Task: estimate the RPBE//r2SCAN+rVV10 result for the reaction O-H* + O-B(OH)2* → (O)2B(OH)* + H2O (condensation; following O-H* + BCl3 → O-BCl2* + HCl and then O-BCl2* + H2O → O-BCl(OH)* + HCl and then O-BCl(OH)* + H2O → O-B(OH)2* + HCl; the grafted B is bonded to one O of the surface) on hydroxylated α-Al2O3(0001), with 15.3 bridging OH per nm² (1.37 nm² cell) (remark: not checked against measurements).
Answer: activation barrier 1.70 eV and reverse barrier (from the adsorbed products) 0.31 eV

Q: What does r2SCAN give for an oxygen divacancy (VO–VO) in α-quartz germanium dioxide in P3121, no. 152 (defect charge of +2) (remark: such values missed their lab check; an unsure alignment)?
A: The initial-state O 1s binding-energy shift from the perfect crystal (mean over 2 atoms 4.3 Å from the defect's centre) is 1.10 eV, the initial-state O 1s binding-energy shift from the perfect crystal (one atom 4.4 Å from the defect's centre, the lower in value of 2 sorts there) is 1.05 eV, the initial-state O 1s binding-energy shift from the perfect crystal (one atom 4.4 Å from the defect's centre, the higher in value of 2 sorts there) is 1.19 eV, the initial-state Ge 2p binding-energy shift from the perfect crystal (one atom 4.4 Å from the defect's centre) is 1.56 eV, the initial-state O 1s binding-energy shift from the perfect crystal (mean over 2 atoms 6.2 Å from the defect's centre) is 2.64 eV and the initial-state Ge 2p binding-energy shift from the perfect crystal (one atom 7.2 Å from the defect's centre) is 1.30 eV.

Q: What does r2SCAN+rVV10 give for a single Ni adatom on bare TaC(100) (remark: this method missed its lab check on barriers)?
A: The hopping diffusion barrier in the easiest direction is 0.247 eV.

Q: What does PBEsol on HSE06 geometries give for In on Si's site next to interstitial Cr in diamond cubic Si in Fd-3m (charge 0, spin 5/2, about C3v symmetry, nucleus: Si with 4 Si at 2.35 to 2.36 Å, 4.5 Å from the atom with the most spin, mean of 3 alike) (remark: the isotropic part lacks core polarization)?
A: The isotropic ²⁹Si hyperfine coupling a is -3.35 MHz and the axial ²⁹Si hyperfine coupling b (A∥ = a + 2b) is -0.12 MHz.

Task: estimate the HSE06 result for La-doped ferroelectric HfO2 (Pca21, 12.5% cation substitution, 3.12% of O sites vacant for charge compensation) with dopants filling adjacent (001) cation planes one after another (fully relaxed Hf28La4O62 supercell) (remark: not checked against measurements; the polar phase is strongly distorted).
Answer: mean optical permittivity 4.36

Task: estimate the HSE06 on r2SCAN geometries result for a Zn atom (bonded to 4 O; 3.59 Å from the defect) (the higher in coupling of 2 such) at an O vacancy (charge +2; the missing O was bonded to 1 In and 3 Zn; nearest metals Zn at 2.4 Å, Zn at 2.5 Å, Zn at 2.7 Å, Zn at 3.1 Å and In at 3.1 Å) in a-InZnO (In:Zn = 1:5) (remark: such values missed their lab check; a learned potential made the glass; includes a lasting rearrangement of the glass).
Answer: quadrupole coupling C_Q of ⁶⁷Zn 24.8 MHz

Q: What does HSE06 give for V_N near the Si3N4/GaN interface on the polar faces of GaN (3.4 Å inside the a-Si3N4 layer, measured from interface 1 with the Ga-face (0001) of GaN) (remark: one site in one model; this method missed its lab check)?
A: The transition level above valence band of GaN (+1/0) is 2.74 eV and the transition level above valence band of GaN (0/-1) is 3.13 eV.

Task: estimate the HSE06 on r2SCAN geometries result for an O atom (bonded to 4 In; 3.67 Å from the defect) at interstitial H (charge +1; as a hydroxyl; nearest metals In at 2.6 Å, In at 2.6 Å, In at 2.6 Å, In at 2.7 Å and In at 2.8 Å) in In2O3 (amorphous) (remark: such values missed their lab check; a learned potential made the glass).
Answer: quadrupole coupling C_Q of ¹⁷O -2.00 MHz